Q: What does linear response in r²SCAN give for Sc$_2$NbMo$_2$C$_4$H in R3m (spin-orbit: if heavy)?
A: The electron-phonon coupling λ in r2SCAN, with any correction for spin-orbit coupling is 0.76.

Task: estimate the linear response in r²SCAN result for CuPdLi$_2$H$_6$ in Fm$\bar{3}$m (spin-orbit: if heavy).
Answer: electron-phonon coupling λ in r2SCAN, with any correction for spin-orbit coupling 0.85

Task: estimate the linear response in r²SCAN result for Cd$_4$Ag$_3$V$_7$Ti$_2$ in P4/mmm (spin-orbit: if heavy).
Answer: electron-phonon coupling λ in r2SCAN, with any correction for spin-orbit coupling 1.66

Q: What does linear response in r²SCAN give for Ag$_4$Cs$_7$ in C2/m (spin-orbit: if heavy) (remark: relaxed again to a volume 9% larger than its try's)?
A: The electron-phonon coupling λ in r2SCAN, with any correction for spin-orbit coupling is 0.16.

Task: estimate the linear response in r²SCAN result for Ba2Ni2Cu in P-3m1 (spin-orbit: if heavy).
Answer: electron-phonon coupling λ in r2SCAN, with any correction for spin-orbit coupling 0.21

Task: estimate the linear response in r²SCAN result for ordered Rb$_{1.5}$K$_{0.5}$BaCu in P3m1 (spin-orbit: if heavy).
Answer: electron-phonon coupling λ in r2SCAN, with any correction for spin-orbit coupling 0.20

Q: What does linear response in r²SCAN give for Al$_2$NiNb$_5$ in I4/mcm (spin-orbit: if heavy)?
A: The electron-phonon coupling λ in r2SCAN, with any correction for spin-orbit coupling is 0.51.